Computed values

At the ωB97M-V//ωB97X-D3(BJ) level, the gas-phase ion-pair formation e⁻ + CuCl(PF3) → CuCl⁻ + PF3⁺ + e⁻ (remark: not checked against measurements) shows a thermochemical threshold energy at 0 K of 11.57 eV.
At the CCSD(T)//ωB97X-D3(BJ) level, the gas-phase dissociative ionization e⁻ + GaMe2(OEt) → GaMe(OEt)⁺ + CH3 + 2 e⁻ (remark: not checked against measurements) shows a thermochemical threshold energy at 0 K of 9.68 eV.
At the ωB97M-V//ωB97X-D3(BJ) level, the gas-phase dissociative ionization e⁻ + GeCl2(py) → GeCl(py) + Cl⁺ + 2 e⁻ (py: pyridine) (remark: not checked against measurements) shows a thermochemical threshold energy at 0 K of 17.09 eV.
At the B2GP-PLYP-D3(BJ)//ωB97X-D3(BJ) level, the gas-phase dissociative electron attachment e⁻ + Mo(EtCp)2 → Mo(EtCp)⁻ + EtCp (remark: not checked against measurements) shows a thermochemical threshold energy at 0 K of 4.87 eV.
According to CCSD(T)//ωB97X-D3(BJ), BBr2⁻ formation by electron attachment to gas-phase BFBr2 with loss of a neutral fluorine atom (remark: not checked against measurements) has a thermochemical threshold energy at 0 K of 5.29 eV.
At the ωB97M-V//ωB97X-D3(BJ) level, the gas-phase dissociative ionization e⁻ + Rh(acac)(C4H6) → Rh(acac) + 1,3-C4H6⁺ + 2 e⁻ (acac: acetylacetonato, ligand: butadiene) (remark: not checked against measurements; a ground state's spin is unsure; spin-contaminated) shows a thermochemical threshold energy at 0 K of 11.62 eV.
According to r²SCAN-D4//ωB97X-D3(BJ), the gas-phase dissociative ionization e⁻ + SiCl(NHMe) → Si(NHMe)⁺ + Cl + 2 e⁻ (remark: not checked against measurements) has a thermochemical threshold energy at 0 K of 11.29 eV.
At the CCSD(T)//ωB97X-D3(BJ) level, the gas-phase dissociative ionization e⁻ + AlH(iBu) → AlH + iBu⁺ (rearranged) + 2 e⁻ (remark: not checked against measurements) shows a thermochemical threshold energy at 0 K of 8.35 eV.
At the CCSD(T)//ωB97X-D3(BJ) level, the gas-phase dissociative ionization e⁻ + TaHF3 → TaHF2 + F⁺ + 2 e⁻ (remark: not checked against measurements; a ground state's spin is unsure) shows a thermochemical threshold energy at 0 K of 23.30 eV.
According to ωB97M-V//ωB97X-D3(BJ), dissociative electron capture by gaseous GeH2(NH3) to form the GeH2⁻ anion and neutral NH3 (remark: not checked against measurements) has a thermochemical threshold energy at 0 K of -0.13 eV.
At the r²SCAN-D4//ωB97X-D3(BJ) level, dissociative electron ionisation of an isolated OsOCl molecule giving neutral OsO, Cl⁺ and 2 outgoing electrons (remark: not checked against measurements; a ground state's spin is unsure; lacks the spin-orbit correction) shows a thermochemical threshold energy at 0 K of 17.53 eV.
According to B2GP-PLYP-D3(BJ)//ωB97X-D3(BJ), the gas-phase dissociative ionization e⁻ + CoCp(PH3) → CoCp + PH3⁺ + 2 e⁻ (remark: not checked against measurements) has a thermochemical threshold energy at 0 K of 11.39 eV.
According to ωB97M-V//ωB97X-D3(BJ), dissociative electron attachment to gas-phase HfO(OH) yielding O⁻ and Hf(OH) (remark: not checked against measurements) has a thermochemical threshold energy at 0 K of 5.69 eV.
At the CCSD(T)//ωB97X-D3(BJ) level, the I⁻ + CHFBr⁺ ion-pair channel of gas-phase CHFBrI under electron impact (remark: not checked against measurements) shows a thermochemical threshold energy at 0 K of 7.42 eV.
According to CCSD(T)//ωB97X-D3(BJ), the gas-phase ion-pair formation e⁻ + InMe2(SMe) → InMe2⁺ + SMe⁻ + e⁻ (remark: not checked against measurements) has a thermochemical threshold energy at 0 K of 7.22 eV.
At the ωB97M-V//ωB97X-D3(BJ) level, the gas-phase reaction e + HfCl3(NC4H8) → HfCl3 + NC4H8⁺ + 2e with rearrangement of the cation (ligand: pyrrolidino) (remark: not checked against measurements) shows a thermochemical threshold energy at 0 K of 9.38 eV.
According to ωB97M-V//ωB97X-D3(BJ), the gas-phase dissociative electron attachment e⁻ + LaH(OMe)2 → La(OMe)2⁻ + H (remark: not checked against measurements) has a thermochemical threshold energy at 0 K of 2.26 eV.
According to B2GP-PLYP-D3(BJ)//ωB97X-D3(BJ), the gas-phase dissociative electron attachment e⁻ + GeH2(PMe3) → GeH2⁻ + PMe3 (remark: not checked against measurements) has a thermochemical threshold energy at 0 K of 0.51 eV.
According to B2GP-PLYP-D3(BJ)//ωB97X-D3(BJ), the gas-phase ion-pair formation e⁻ + BHMeCl → BMeCl⁺ + H⁻ + e⁻ (remark: not checked against measurements) has a thermochemical threshold energy at 0 K of 10.49 eV.
According to B2GP-PLYP-D3(BJ)//ωB97X-D3(BJ), the gas-phase electron–ZnBrI collision process yielding the ZnBr⁺ fragment ion, a neutral I atom and 2 free electrons (remark: not checked against measurements) has a thermochemical threshold energy at 0 K of 11.86 eV.
At the CCSD(T)//ωB97X-D3(BJ) level, dissociative electron ionisation of an isolated SiFCl2 molecule giving neutral SiFCl, Cl⁺ and 2 outgoing electrons (remark: not checked against measurements) shows a thermochemical threshold energy at 0 K of 15.60 eV.
According to PBE0-D3(BJ)//ωB97X-D3(BJ), the gas-phase dissociative electron attachment e⁻ + PMe2(NEt2) → PMe2⁻ + NEt2 (remark: not checked against measurements) has a thermochemical threshold energy at 0 K of 2.29 eV.
At the CCSD(T)//ωB97X-D3(BJ) level, the gas-phase ion-pair formation e⁻ + AlMe2(SiCl3) → AlMe2⁺ + SiCl3⁻ + e⁻ (remark: not checked against measurements) shows a thermochemical threshold energy at 0 K of 6.50 eV.
According to PBE0-D3(BJ)//ωB97X-D3(BJ), SiH(OH)⁻ formation by electron attachment to gas-phase SiH2(OH) with loss of a neutral hydrogen atom (remark: not checked against measurements) has a thermochemical threshold energy at 0 K of 1.98 eV.